Simulation summary

When La2Cu4AuGe3 (P-4m2, tetragonal) is calculated with DFT (r2SCAN), the lightness (L*) is 75, the colour parameter a* is 1, the yellowness (b*) is 1 and the CIELAB chroma C* is 2.
We ran r2SCAN+U on GaMoO3 (C2/c) and found that its ratio of bulk to shear moduli (K/G) is 3.57, its longitudinal wave speed c_L is 6.17 km/s, its transverse sound velocity is 2.79 km/s, its mean sound speed is 3.14 km/s, its Debye temperature θ_D is 398 K and its minimum lattice contribution to the thermal conductivity is 1.2 W/(m·K).
When Sr2Ni12Ge7 (P-6) is calculated with DFT (r2SCAN), the V/N is 14.0 Å3/atom.
We ran DFT (r2SCAN) on Rh2Zn2Si (P4/mbm) and found that its mean atoms-in-molecules (AIM) basin volume for Rh is 18.2 Å^3, its mean atoms-in-molecules (AIM) basin volume for Zn is 12.4 Å^3 and its mean atoms-in-molecules (AIM) basin volume for Si is 11.4 Å^3.
We ran DFT (r2SCAN) on TmFe6Ga6 (Immm) and found that its Ga 4p orbital occupancy per atom is 2.3 and its Ga 4p-band center vs. E_F (occupied states) is -3.55 eV.
When C26H20N2O2S4 (P-1, triclinic) is calculated with r2SCAN+rVV10 shifted to the HSE06 gap, the n(0) is 2.10, the high-frequency dielectric constant ε_∞ is 4.42, the index of refraction at 589 nm is 2.69, the long-wavelength Δn is 0.748, the birefringence at a wavelength of 589 nm is 1.685 and the direct absorption onset at α = 1 μm⁻¹ is 1.48 eV.
We ran r2SCAN + spin-orbit coupling on Li3YBr4Cl2 (C2, monoclinic) and found that its spin splitting of the valence band is 0.00 meV and its energy separation of the spin-split conduction bands is 0.00 meV.
When Mg3Ni2PtIn3 (P-62m, hexagonal) is calculated with DFT (r2SCAN), the Ni 3d orbital occupancy per atom is 9.0, the Ni 3d-band center vs. E_F (occupied states) is -1.50 eV, the Pt 5d orbital occupancy per atom is 9.4, the Pt 5d-band center vs. E_F (occupied states) is -3.60 eV, the In 5s orbital occupancy per atom is 1.4 and the In 5s-band center vs. E_F (occupied states) is -5.94 eV.
We ran r2SCAN+rVV10 on Ba3TbInS6 (R-3c, rhombohedral) and found that its effective mass of conduction electrons within the a–b plane is 1.1 m_e and its electron effective mass along c is 0.39 m_e.
When LaSc2Ag2In2 (R-3m) is calculated with DFT (r2SCAN), the unscreened free-electron (Drude) plasma energy is 1.86 eV, the lowest principal unscreened plasma frequency is 1.76 eV, the lowest bulk plasmon energy is 11.60 eV, the solar absorptance α_s (opaque) is 48 %, the VLT (10 nm film) is 27 % and the width of the photon-energy range with hyperbolic dispersion is 0.00 eV.
We ran r2SCAN+U on Zn3Mn3O8 (C2/m) and found that its DOS effective mass m_d* of the conduction band is 0.96 m_e, its effective density of states in the conduction band at room temperature is 2.3e+19 per cm³, its spacing of the two lowest conduction bands in the spin channel of the CBM is 0.65 eV, its separation between the spin-up and spin-down conduction band minima is 1.24 eV, its effective hole mass is 2.0 m_e and its m_h* (DOS) is 1.3 m_e.
When Hf3Rh2CuZn3 (P-62m, hexagonal) is calculated with DFT (r2SCAN), the ε_1 at 633 nm is 0.27 and the imaginary dielectric function ε_2(633 nm) is 18.
We ran DFT (r2SCAN) on La2NiPt4Ga3 (P-4m2, tetragonal) and found that its unscreened free-electron (Drude) plasma energy is 3.38 eV, its lowest principal unscreened plasma frequency is 2.56 eV, its lowest bulk plasmon energy is 13.51 eV, its LSPR quality factor −ε′/ε″ (λ = 633 nm) is 0.49, its solar absorptance α_s (opaque) is 40 % and its VLT (10 nm film) is 33 %.
When FePd2Te6 (C2/m, monoclinic) is calculated with r2SCAN+rVV10, the bare plasma frequency ω_pl is 3.21 eV, the rms electron group velocity at E_F is 4.37 ×10⁵ m/s, the ρ·λ is 22.8 ×10⁻¹⁶ Ω m², the plasma frequency along the direction where it is lowest is 2.93 eV, the ħω_p (max) is 3.34 eV and the ρ × λ (best axis) is 21.4 ×10⁻¹⁶ Ω m².
When AgMgPO4 (P-1, triclinic) is calculated with DFT (r2SCAN), the Ag 4d orbital occupancy per atom is 9.9, the mean energy of the filled silver 4d states measured from the valence band edge is -2.00 eV, the P 3p orbital occupancy per atom is 1.0, the mean energy of the filled phosphorus 3p states measured from the valence band edge is -6.25 eV, the O 2p orbital occupancy per atom is 5.2 and the mean energy of the filled oxygen 2p states measured from the valence band edge is -4.01 eV.
We ran r2SCAN+rVV10 on C12H8Cl5NO (P-1, triclinic) and found that its size of the N NMR quadrupolar coupling C_Q is 3.61 MHz and its highest N NQR frequency is 2.82 MHz.
When Fe2InI6Cl2 (P1, triclinic) is calculated with hybrid DFT (HSE06), the theoretical energy gap is 1.25 eV.
We ran DFT (r2SCAN) on Ca2Pd6Sn (P-3m1, trigonal) and found that its size of the Pd NMR quadrupolar coupling C_Q is 120 MHz, its highest Pd NQR frequency is 35.4 MHz, its V_zz at the Sn nucleus is -13.3 ×10²¹ V/m² and its asymmetry parameter of the electric field gradient at Sn is 0.00.
We ran DFT (r2SCAN) on NiPdZn4 (C2/m, monoclinic) and found that its bare plasma frequency ω_pl is 7.19 eV, its rms electron group velocity at E_F is 9.04 ×10⁵ m/s, its ρ·λ is 9.13 ×10⁻¹⁶ Ω m², its plasma frequency along the direction where it is lowest is 5.78 eV, its ħω_p (max) is 7.90 eV and its ρ × λ (best axis) is 7.81 ×10⁻¹⁶ Ω m².
We ran DFT (r2SCAN) on MoNi6Cu (P4/mmm, tetragonal) and found that its imaginary part of the interband dielectric function at 3 eV is 16 and its imaginary part of the interband dielectric function at 5 eV is 6.2.
When C8H24Cl2CuN4O8 (P-1, triclinic) is calculated with r2SCAN+rVV10, the E_VBM − E_VBM(opposite spin) is 0.94 eV and the onset of opposite-spin states above the bottom of the conduction band is 3.09 eV.
We ran DFT (r2SCAN) on Pb2Cu(AsO4)2 (C2/m) and found that its effective electron mass in the b direction is 2.5 m_e and its electron effective mass along a is 6.9 m_e.
We ran DFT (r2SCAN) on La6CoNiAg2 (R-3, rhombohedral) and found that its unscreened free-electron (Drude) plasma energy is 2.52 eV, its lowest principal unscreened plasma frequency is 2.23 eV, its lowest bulk plasmon energy is 10.44 eV, its LSPR quality factor −ε′/ε″ (λ = 633 nm) is 0.42, its solar absorptance α_s (opaque) is 39 % and its VLT (10 nm film) is 32 %.
When W3Mo2Cr (Cmmm, orthorhombic) is calculated with DFT (r2SCAN), the density of electronic states at ε_F is 0.46 per eV per atom.